Calculated properties

compound  functional  remark  result
AuPb2 contact on zinc oxide (000-1)  r2SCAN  -  interface energy E_int 0.90 J/m²
sodium contact on aluminum phosphide (001)  r2SCAN  -  interface energy E_int 0.12 J/m²
Mo3Ba in contact with hafnium oxide  r2SCAN  a learned potential made the glass  Φm of the separated electrode 2.470 eV; ideal work of separation with unrelaxed surfaces 2.340 J/m²
osmium dioxide contact on β-Ga2O3 (100)  r2SCAN with HSE06 band edges  this method failed its lab check  n-type Schottky barrier height 2.70 eV; p-type Schottky barrier height 1.49 eV
nickel antimonide contact on germanium (001)  r2SCAN  -  interface energy E_int 0.68 J/m²
bismuth oxyfluoride (001)/TmNiSb (110) stack  r2SCAN+rVV10  -  interfacial work of separation 1.47 J/m²; d_min (film–substrate) 2.09 angstrom; interfacial dipole shift 0.55 eV
zinc metasilicate (110)/aluminum phosphide (110) heterointerface  r2SCAN+rVV10 with HSE06 band edges  -  valence band lineup (ZnSiO3 measured from AlP) -2.44 eV; conduction band lineup (ZnSiO3 measured from AlP) 0.84 eV
Al0.7Si0.3O1.2N0.3 deposited on 4H-SiC  r2SCAN with hybrid band edges  a learned potential made the glass  hole barrier height 2.246 eV